DFT results

Crystal; Space group; System; Functional; Remark; Result
CdZn2S3; R3m; Sb substitutional on Zn (site 1 of 2), 1 of 8 replaced; r2SCAN+D3(BJ); -; "net spin moment of the cell 1 μB; largest spin moment on one atom 0.328 μB"
Cs2AgNbSe4; Fddd; Ti substitutional on Nb, 1 of 4 replaced; hybrid DFT (HSE06); doubtful; net spin moment of the cell 1 μB
Bi2InS4Cl; C2/m; Si substitutional on Bi, 1 of 6 replaced; DFT (LDA); -; "net spin moment of the cell 1 μB; largest spin moment on one atom 0.617 μB"
MoSSe; P3m1; Re substitutional on Mo (next to 3 S and 3 Se), 1 of 12 replaced; TASK; -; "net spin moment of the cell 0.972 μB; largest spin moment on one atom 0.430 μB"
Fe3Al2Si3; P-1; Na substitutional on Fe (8-fold site), 1 of 18 replaced; DFT (r2SCAN); doubtful; "net spin moment of the cell 1 μB; largest spin moment on one atom 1.076 μB"
CsY2F7; Cmmm; neutral F vacancy (site 3 of 3), 40-atom cell; r2SCAN+D3(BJ); -; "net spin moment of the cell 1 μB; largest spin moment on one atom 0.069 μB"
BaLaNiBiO6; Cm; Mo substitutional on Bi, 1 of 4 replaced; r2SCAN+rVV10; -; "net spin moment of the cell 7.074 μB; largest spin moment on one atom 1.603 μB"
delafossite CuInO2; -; As substitutional on O, 1 of 14 replaced; DFT (r2SCAN); -; "net spin moment of the cell 1 μB; largest spin moment on one atom 0.158 μB"
Na2HSI; P21/m; neutral missing I atom, simulation box of 40 atoms; DFT (r2SCAN); -; "net spin moment of the cell 1 μB; largest spin moment on one atom 0.019 μB"
Sc6InN7; I4/mmm; C substituting for N (site 3 of 4), 14.3% C; DFT (r2SCAN); doubtful; "net spin moment of the cell 0.305 μB; largest spin moment on one atom 0.125 μB"
tetragonal SrTiO3; I4/mcm; Ca substituting for Ti, 1 in 8; DFT-PBEsol; doubtful: the moment doesn't fit the electron count, so bands are partly filled on this k-mesh; "net spin moment of the cell 0.949 μB; largest spin moment on one atom 0.102 μB"
Ga7N3As4; R3; neutral missing Ga atom (site 1 of 3), simulation box of 42 atoms; M08-HX; doubtful; "net spin moment of the cell 0.500 μB; largest spin moment on one atom 0.166 μB"